Computed values

With r²SCAN+rVV10, we obtain for the 180° domain wall on (100) in polar orthorhombic (Pca21) ZrO2 (with the tetragonal pattern kept and the polar layers in register) a mean Zr bond length inside a domain of 2.160 Å, an average length of the bonds formed by Zr at the domain boundary of 2.160 Å and a mean Zr bond length at the transition state for domain-wall motion of 2.161 Å.